First-principles data

[r2SCAN+rVV10 with independent particles and HSE06's gap] orthorhombic Br₂MgSeSn [No. 63]: electronic permittivity by independent particles = 5.35, Abbe number = 12.8, spread of the onset of absorption between polarisations = 0.38 eV, limiting solar efficiency of a film 500 nm thick = 2.7 %, absorption coefficient at 589 nm = 0.00 per μm
[r2SCAN+rVV10 with independent particles and HSE06's gap] orthorhombic F₄In₂OZr [No. 62]: electronic permittivity by independent particles = 4.14, Abbe number = 6.7, spread of the onset of absorption between polarisations = 0.43 eV, limiting solar efficiency of a film 500 nm thick = 5.9 %, absorption coefficient at 589 nm = 0.00 per μm
[r2SCAN+rVV10 with independent particles and HSE06's gap] AsTeI [P3m1], gap: HSE06, wavelength: 589, thickness: 500: electronic permittivity by independent particles = 15.95
[r2SCAN+rVV10 with independent particles and HSE06's gap] monoclinic C₂O₄Sn [No. 15]: electronic permittivity by independent particles = 3.45, Abbe number = 25.2, spread of the onset of absorption between polarisations = 0.30 eV, absorption coefficient at 589 nm = 0.00 per μm
[an independent-particle absorption spectrum (r2SCAN, shifted to HSE06's gap)] NaCu3S2 [Fd-3m]: electronic permittivity by independent particles = 6.58, long-wave birefringence by independent particles = 0.000, long-wave refractive index by independent particles = 2.56, spread of the onset of absorption between polarisations = 0.00 eV, calculated height of the onset of absorption above the band gap = 0.44 eV
[r2SCAN+rVV10 with independent particles and HSE06's gap] monoclinic Br₇Nb₃Se₅ [No. 11]: electronic permittivity by independent particles = 6.53, limiting solar efficiency of a film 500 nm thick = 11.2 %, absorption coefficient at 589 nm = 0.06 per μm
[r2SCAN with independent particles and HSE06's gap] double perovskite MoO₆Sr₂Zn [No. 87]: electronic permittivity by independent particles = 4.89, Abbe number = 16.6, spread of the onset of absorption between polarisations = 0.02 eV, absorption coefficient at 589 nm = 0.00 per μm
[r2SCAN with independent particles and HSE06's gap] rhombohedral B₂S₃ [No. 167]: electronic permittivity by independent particles = 5.38, spread of the onset of absorption between polarisations = 0.82 eV, limiting solar efficiency of a film 500 nm thick = 13.0 %, absorption coefficient at 589 nm = 0.00 per μm